According to PET-OMat-S (machine-learned potential), In2MoWAs2 (C2/m) has a G_H of 50.19 GPa, a polycrystalline Young's modulus (Hill) of 128.6 GPa, a Poisson's ratio from the Hill-averaged bulk and shear moduli of 0.281, a longitudinal sound speed in the polycrystalline material of 4.059 km s⁻¹, a transverse elastic wave velocity in the polycrystal of 2.241 km s⁻¹ and an elastic-constant Debye temperature T_D of 282.3 K.